Within r2SCAN, Ca$_{3}$Ni$_{4}$Al$_{4}$ (I$\bar{4}$3m) is found to have an interband ε2 (3 eV) of 8.4 and an interband ε2 (5 eV) of 4.7.
Within r2SCAN, FeV$_{4}$S$_{8}$ (P6$_{3}$/mmc) is found to have a states at the Fermi level of 0.10 per eV per atom.
Within r2SCAN, Ba$_{4}$RhAg$_{2}$ (C2/m) is found to have a states at the Fermi level per eV per atom of its element (Ba 5d) of 0.61, a states at the Fermi level per eV per atom of its element (Rh 4d) of 0.14 and a states at the Fermi level per eV per atom of its element (Ag 4d) of 0.021.
Within r2SCAN, β-BiBO (P2$_{1}$/c) is found to have a distance to the next valence band of 0.00 eV.
Within r2SCAN+U, Na$_{2}$FeAtO$_{6}$ (P2$_{1}$/c) is found to have an energy above hull of 66 meV/atom, a density of 5.80 g/cm³ and a formation energy with spin-orbit coupling of -1.094 eV/atom.
Within r2SCAN+U, Tl2AgPu3O12 (R-3m) is found to have a nearest neighbours (Pu–O) of 1.80 Å, a nearest neighbours (Tl–O) of 2.71 Å and a nearest neighbours (Ag–O) of 2.82 Å.
La$_{7}$YAl$_{8}$O$_{24}$ (Pm$\bar{3}$m) was studied in r2SCAN shifted to the HSE06 gap, where its refractive index at long wavelengths equals 2.03, its electronic permittivity equals 4.13, its refractive index at 589 nm equals 2.07, its Abbe number equals 43, its onset of direct absorption at 1 per μm equals 5.76 eV and its calculated onset above band gap equals 0.97 eV.
CdBiSb (P3m1) was studied in r2SCAN+rVV10, where its width of hyperbolic range equals 0.00 eV and its mean interband ε2 from 800 to 2500 nm equals 80.
Within r2SCAN+rVV10, Cs$_{2}$RhNp$_{2}$Se$_{6}$ (P$\bar{1}$) is found to have a mean Bader charge (Cs) of 0.79 e, a mean Bader charge (Rh) of 0.40 e, a mean Bader charge (Np) of 1.82 e and a mean Bader charge (Se) of -0.94 e.
VMo2Ir3 (Pmmm) was studied in r2SCAN, where its bulk modulus equals 321 GPa.
Within r2SCAN, Sc$_{3}$ZrAl$_{4}$ (Pmma) is found to have a volume of 19.2 Å³/atom.
Within r2SCAN, Zr3TaMn8 (Cm) (remark: metallic, and in good metals electrons carry most of the heat) is found to have a bulk over shear modulus of 0.99, a longitudinal sound speed of 5.00 km/s, a transverse sound speed of 3.28 km/s, a mean sound speed of 3.59 km/s, a Debye temperature of 424 K and a minimum lattice thermal conductivity of 1.0 W/(m K).
inverse trirutile Cr$_{2}$TeO$_{6}$ was studied in r2SCAN+U, where its hole mass (in the ab plane) equals 3.8 m_e and its hole mass (along c) equals 21 m_e.
Rb$_{2}$NaGaCl$_{6}$ (P$\bar{3}$m1) was studied in r2SCAN+rVV10, where its hole mass (in the ab plane) equals 1.9 m_e and its hole mass (along c) equals 9.5 m_e.
KIn$_{2}$Sn$_{2}$Cl$_{7}$ (Imm2) was studied in r2SCAN+rVV10, where its field gradient Vzz (K) equals -0.77 ×10²¹ V/m², its field gradient's asymmetry (K) equals 0.32, its quadrupole coupling size (K) equals 1.13 MHz, its highest NQR line (K) equals 0.572 MHz, its field gradient Vzz (In) equals -6.66 ×10²¹ V/m² and its field gradient's asymmetry (In) equals 0.22.
Ta3Cr3N (Fd-3m) was studied in r2SCAN, where its volume equals 13.2 Å³/atom.